Calculated properties

HSE06 on r²SCAN+rVV10 geometries run on polar o-phase (Pca21) HfO₂ (101) film with 8 layers of metal ions and vacuum on both sides, polar direction c, strained +3% along both in-plane directions, compensating ions added per 39 Å² cell: 1 OH⁻ on the positive side, 1 H⁺ on the negative side (remark: not checked against measurements; sensitive to the arrangement of H) finished: vacuum level at the polarization's positive face minus that at its negative face = 1.96 eV, change in ionisation energy from the bare film (from the bulk band edge, mean of both faces) = 0.20 eV
PBEsol on r²SCAN+rVV10 geometries run on polar o-phase (Pca21) ZrO₂ (111) film with 3 layers of metal ions and vacuum on both sides, c-axis polarization, 46 Å² cell, 4 H₂O added to each surface, 1 H⁺ relocated from the positively poled to the negatively poled surface (remark: not checked against measurements; some molecules are loosely bound and turn easily; sensitive to the arrangement of H) finished: vacuum level at the polarization's positive face minus that at its negative face = 0.56 eV
PBEsol on r²SCAN+rVV10 geometries run on polar o-phase (Pca21) Hf₀.₅Zr₀.₅O₂ (001) film with 6 layers of metal ions and vacuum on both sides, c-axis polarization, Hf and Zr occupying alternate planes, 1×2 lateral cell, adsorbed OH⁻ on the positive face and H⁺ on the negative face, each at a coverage of 2 per 53 Å² (remark: not checked against measurements; sensitive to the arrangement of H) finished: vacuum level at the polarization's positive face minus that at its negative face = 0.92 eV